r2SCAN+rVV10 on rescaled rev-vdW-DF2 geometries gives P in place of one Si atom 4.5 Å below the Si-terminated hexagonal MoSi2(10-11) surface (remark: the same calculation in rev-vdW-DF2 missed its lab check on pure metals) a substitution energy (P taken from gaseous PH3 minus 3/2 H2, Si returned to solid Si) of 0.14 eV.